| Compound | Space group | Theory | Remark | Result |
|---|---|---|---|---|
| ScMoB2 | Pmc21 | r2SCAN meta-GGA | - | 3d orbital population per Sc atom (occupied states) 1.9; occupied Sc 3d band centre relative to E_F -2.16 eV; 4d orbital population per Mo atom (occupied states) 5.1; occupied Mo 4d band centre relative to E_F -2.46 eV; 2p orbital population per B atom (occupied states) 2.5; occupied B 2p band centre relative to E_F -3.71 eV |
| tetragonal spinel LiZnNbO4 | P4322 | HSE06 hybrid DFT | - | calculated VBM–CBM gap 4.59 eV |
| CaCs₂Cl₃F | Immm, No. 71 | r²SCAN+rVV10 shifted to the HSE06 gap | - | direct absorption onset at α = 1 μm⁻¹ 6.90 eV; calculated absorption threshold measured from the band-gap energy 0.10 eV; direct absorption onset at α = 10 μm⁻¹ 7.37 eV; optical absorption coefficient for vertical transitions at a wavelength of 589 nm 0.00 per μm; ideal solar cell efficiency for a 0.5 μm thick absorber with direct absorption only 0.0 % |
| C₈H₁₄O₈ | P-1, No. 2 | r²SCAN+rVV10 | - | E_hull 160 meV atom⁻¹; atomization energy per atom 4.56 eV/atom; D_calc 1.60 g/cm^3 |
| Cr₂Te₃ | P-31c, No. 163 | r2SCAN meta-GGA | - | density of states at the Fermi level 0.23 per eV per atom |
| Ni₃MnSr₂Ge₄ | P-4m2, No. 115 | r2SCAN meta-GGA | metallic, and in good metals electrons carry most of the heat | B/G ratio 1.90; v_l 4.75 km/s; v_t 2.64 km/s; average sound speed v_avg 2.94 km/s; Debye temperature 335 K; κ_ph,min 0.82 W m-1 K-1 |
| ZnCu₃Y | I4mm, No. 107 | r2SCAN meta-GGA | - | interband contribution to ε_2 at 3 eV 7.3; interband contribution to ε_2 at 5 eV 5.8 |
| SnAg₄Te₅ | I4/m, No. 87 | r²SCAN+rVV10 | - | silver electric field gradient (V_zz) 0.71 ×10²¹ V/m²; EFG asymmetry parameter η at the Ag site 0.70; tin electric field gradient (V_zz) 3.67 ×10²¹ V/m²; EFG asymmetry parameter η at the Sn site 0.00 |